Simulation summary

At the rev-vdW-DF2 on r2SCAN+rVV10 geometries level, the reaction Si-C + H2 → Si-H + H-C of one molecule with one Si-C bond in hydrogenated amorphous SiCN with 39 atomic percent hydrogen (simulated as Si₃₆N₂₂C₂₈H₅₄) (one site picked for a low-lying TS, d(Si–C) = 1.92 Å, attacked Si bound to 2 N + 2 C, leaving C to 1 H + 3 Si, ∠Si–C–X = 93°, 102°, 146°) (remark: not checked against measurements; the glass is a bond-switching model) shows a relative energy ΔE of the reactant complex (free gas + empty glass = 0) of -0.13 eV.
At the r2SCAN+rVV10 level, the reaction Si-O + HF → Si-F + H-O of one molecule with one Si-O bond in Si₂₇C₁₈O₄₅H₅₄ model of organosilicate glass (SiCOH) with a methyl-to-silicon ratio of 2:3 (for one 1.64 Å Si–O bond selected for low transition-state energy, attacked Si coordinated by 3 O and 1 C, leaving O by 2 Si, Si–O–Si angle 127°) (remark: not checked against measurements; the glass is a bond-switching model) shows a relative energy ΔE of the reactant complex (free gas + empty glass = 0) of -0.44 eV.